[PBE+D3] InSbSeSTe, 2D sheet (remark: doubtful: it includes the strain energy of another functional's geometry): formation energy = -0.32 eV/atom
[rSCAN] hexagonal diplatinum silicide (remark: doubtful: it includes the strain energy of another functional's geometry): formation energy = -0.63 eV/atom [measured: Pt2Si (I4/mmm): formation enthalpy -213.4 kJ/mol]
[GGA-PBE] TiMn2B6 in R-3m, No. 166: formation energy = -0.51 eV/atom
[vdW-DF-cx] RbNa3Mg4F12 in Im-3m (remark: doubtful: it includes the strain energy of another functional's geometry): formation energy = -3.40 eV/atom